Computed values

Q: What does r2SCAN meta-GGA give for tetragonal La2Pd3AgSi4 (P-4m2)?
A: The ε_2 at 0.5 eV excluding the intraband (Drude) term is 48, the ε_2 at 0.75 eV excluding the intraband (Drude) term is 32, the ε_2 at 1 eV excluding the intraband (Drude) term is 24, the ε_2 at 1.25 eV excluding the intraband (Drude) term is 22, the ε_2 at 1.5 eV excluding the intraband (Drude) term is 16 and the ε_2 at 2 eV excluding the intraband (Drude) term is 14.